Calculated properties

Within HISS, the B_C–H complex near the interface between SiO2 and the polar faces of 4H-SiC (1.3 Å inside 4H-SiC from interface 1, SiO2/4H-SiC on the (0001) Si face) (remark: one site in one model; shallow levels aren't counted; its depth differs with its charge) is found to have a stable charge state in the p-type limit (EF at the top of the 4H-SiC valence band) of 1 e and a most stable charge state when EF lies at the CBM of 4H-SiC of 0.00 e.